La2ScCu3Sb4 (I-42d) by DFT (r2SCAN) => mean atomic volume 22.9 Å3/atom
Co4Sn3Ge3Te6 (R-3) by DFT (r2SCAN) => mean atomic volume 22.4 Å3/atom
ZnIn<sub>4</sub>P<sub>4</sub>Te (R3m, #160) by DFT (r2SCAN) => E<sub>form</sub> -0.34 eV atom⁻¹
Cu<sub>2</sub>HgSiTe<sub>2</sub>S<sub>2</sub> (C2, #5) by strained cells' levels (r²SCAN, without spin-orbit coupling) => deformation potential constant for holes 2.4 eV
ZrNb<sub>9</sub> (P4/m, #83) by DFT (r2SCAN) => bulk modulus B 158 GPa
Al<sub>4</sub>As<sub>2</sub>S<sub>3</sub> (C2, #5) by DFT (r2SCAN) => elastic shear modulus 32 GPa, tensile modulus 79 GPa
CuCdAlTe<sub>3</sub> (Cm, #8) by hybrid DFT (HSE06) => min[E<sub>CB2</sub>(k) − E<sub>CB1</sub>(k)] for k near the CBM (HSE06, up to 5 eV) 0.83 eV
TaNb5Sn2 (P42/mcm) by DFT (r2SCAN) => E<sub>form</sub> -0.21 eV atom⁻¹